- zinc-blende GaP, Sc incorporated on the Ga sublattice: DFT-HSE06 distance from the Sc atom to its nearest neighbour, P (charge 0) 2.48 Å, displacement of the Sc atom from the lattice site (charge 0) 0.12 Å